First-principles data

HSE run on Ba₂VO(PO₄)₂ (#15), barium 3d5/2 core state finished: binding energy from the valence band top = 774.35 eV
HSE run on chalcopyrite zinc tin phosphide (#122), phosphorus 2p3/2 core state finished: binding energy from the valence band top = 128.08 eV
HSE run on YAl₃N₄ (yttrium aluminum nitride) (#8), yttrium 3d5/2 core state finished: binding energy from the valence band top = 152.50 eV
r²SCAN run on Gd4Zr3O12 (P-1), Zr 3d core level, reference: zirconium, in space group 194 finished: binding energy from the valence band top = 179.37 eV, binding energy shift = 0.57 eV, initial state part of the shift = -1.53 eV, screening part of the shift = 2.10 eV